Simulation summary

At the TM level, monoclinic MgZn₃S₄ [C2/m, monoclinic] (remark: doubtful: it includes the strain energy of another functional's geometry) shows an energy of formation of -0.81 eV per atom.
At the DFT-LDA level, cubic Sc₅AgSe₈ [F4̄3m, cubic] shows an energy of formation of -1.49 eV per atom.
At the GGA-PBEsol level, trigonal Li₂SrSe₂ [P3̄m1, trigonal] shows an energy of formation of -1.57 eV per atom.
According to SG4, InGa5NPSb4 [Pmm2] has an energy of formation of -0.06 eV per atom.
According to HSE, cubic TiPtAl₂ [Fm3̄m, cubic] (remark: doubtful: it includes the strain energy of another functional's geometry) has an energy of formation of -0.81 eV per atom.
According to r²SCAN, monoclinic HfSn₂GeO₈ [P2/m, monoclinic] has an energy of formation of -2.35 eV per atom.
According to r²SCAN+SOC, orthorhombic TiHf₂NbC₄ [Pmm2, orthorhombic] has an energy of formation of -1.00 eV per atom.
According to PET-OMat-S (machine-learned potential), B4P2BiSb [P-4m2] has an energy of formation of 0.27 eV per atom.
According to SCAN, rhombohedral Cs₂SeN₂ [R3̄m, rhombohedral] has an energy of formation of -0.78 eV per atom.
According to HSE, tetragonal Au₂CdSiTe₄ [I4̄, tetragonal] has an energy of formation of -0.20 eV per atom.
At the r²SCAN level, AlPbP [P3m1] shows an energy of formation of -0.27 eV per atom.
According to HSE, tetragonal TiCu₂Ga [P4/mmm, tetragonal] (remark: doubtful: it includes the strain energy of another functional's geometry) has an energy of formation of -0.12 eV per atom.
At the GGA-PBEsol level, orthorhombic CaSiN₂ [Cmce, orthorhombic] shows an energy of formation of -1.30 eV per atom.
At the DFT-LDA level, monoclinic ZnAu₂Al [Cm, monoclinic] (remark: doubtful: it includes the strain energy of another functional's geometry) shows an energy of formation of -0.31 eV per atom.
At the r²SCAN level, cubic NaCdAs [F4̄3m, cubic] shows an energy of formation of -0.49 eV per atom.
According to GGA-PBEsol, Zr4Si2CN [P-3m1] has an energy of formation of -1.08 eV per atom.
At the GGA-PBEsol level, monoclinic Zn₄Mg₂Se₄TeS [Cm, monoclinic] shows an energy of formation of -0.77 eV per atom.
At the GGA-PBEsol level, hexagonal CsZnAs [P6̄m2, hexagonal] shows an energy of formation of -0.42 eV per atom.
At the GGA-PBEsol level, rhombohedral AlGaAsSb [R3m, rhombohedral] shows an energy of formation of -0.18 eV per atom.
According to r²SCAN, trigonal KLiCdTe₂ [P3m1, trigonal] has an energy of formation of -1.02 eV per atom.
According to optB88-vdW, orthorhombic Zr₂HgN [Cmcm, orthorhombic] (remark: doubtful: it includes the strain energy of another functional's geometry) has an energy of formation of -1.13 eV per atom.
At the PET-MAD-S 1.6 (machine-learned potential) level, hexagonal Ti₃MgN₂ [P6₃/mmc, hexagonal] shows an energy of formation of -1.36 eV per atom.
According to DFT-LDA, FeRu3Al8 [Immm] has an energy of formation of -0.59 eV per atom.
At the r²SCAN-L level, cubic CdIrNiPb [F4̄3m, cubic] shows an energy of formation of 0.26 eV per atom.